First-principles data

ScAl<sub>7</sub>N<sub>8</sub> (Cm, No. 8), molybdenum at an interstitial site (Mo<sub>i</sub>), an ordered alloy / r2SCAN / Bader charge of the Mo atom (defect charge +5): 2.01 e / Bader charge of the Mo atom (defect charge +3): 1.33 e / Bader charge of the Mo atom (defect charge +2): 0.83 e / Bader charge of the Mo atom (defect charge +1): 0.36 e / Bader charge of the Mo atom (defect charge 0): -0.12 e
dissociation of adsorbed Ti(CH<sub>3</sub>)Cl into adsorbed Ti(CH<sub>3</sub>) and an adsorbed Cl atom on Al-terminated γ-TiAl(110) / rev-vdW-DF2 / Ti-Cl distance in the transition state (breaking bond): 3.90 Å / magnitude of the transition state's imaginary frequency (rigid slab): 40 cm-1 / net Bader charge on the adsorbate in the transition state: -0.82 e / zero-point correction to the forward barrier: -0.02 eV
single-layer CuInP<sub>2</sub>S<sub>6</sub> with the CuInP<sub>2</sub>S<sub>6</sub> structure, at -4% biaxial strain, relaxed from a polar start, dipole pointing up / r2SCAN+rVV10 (remark: not checked against measurements) / valence band maximum relative to the vacuum above (at Γ): -5.684 eV / conduction band minimum relative to the vacuum above (at Γ): -3.404 eV
amorphous SiO2 with 4.1 OH per nm², reaction CoCp(CO)2 → Co(C5H5)(CO)* + CO (CoCp(CO)2 = dicarbonyl(cyclopentadienyl)cobalt), 1.45 nm² cell / HSE06-D3(BJ)//r2SCAN+rVV10 (remark: not checked against measurements; one patch of a glass that a learned potential made; the slab has a lower form) / reaction energy (from the separated reactants to the adsorbed products): 0.97 eV / reaction energy (from the separated reactants to the separated products): 1.17 eV / desorption energy of the gaseous product: 0.19 eV
single Hf adatom on suspended graphene containing a divacancy with its 4 edge atoms alternately replaced by N and O, at the transition state for passing through / r2SCAN+rVV10 / distance from the sheet's mid-plane: 0.70 Å / Bader charge of Hf: 1.95 e / shortest Hf-O distance: 1.89 Å / shortest Hf-N distance: 2.11 Å / shortest Hf-C distance: 2.30 Å / deformation energy of the sheet: 5.41 eV
sapphire (Al<sub>2</sub>O<sub>3</sub>), substitutional antimony on the aluminum site (SbAl), charge +1, spin 1/2, about C3 symmetry, nucleus: O with 4 Al at 1.84 to 2.00 Å, 4.2 Å from the atom with the most spin, mean of 3 alike / PBEsol on HSE06 geometries (remark: this charge is never the stable one; the sign means little, as η is near 1) / quadrupole coupling eQVzz/h of ¹⁷O: 1.98 MHz
(100) facet of body-centred cubic Mo with 8.2 N atoms per 100 Å² placed on it at random and then annealed, mean of 2 samples, 159 Å² surface cell / r2SCAN + Boltzmann transport (remark: this method missed its lab check; the bare face reconstructs in this cell) / diffuseness 1 - p of electron scattering (share of drift momentum lost, 0 if specular): 0.656 / added resistivity times thickness per surface of a thick film: 8.39 μΩ cm nm
gaseous CH3C≡CH, name: propyne / PBE0-D3(BJ)//ωB97X-D3(BJ) / vertical ionization energy: 10.26 eV / adiabatic ionization energy: 9.97 eV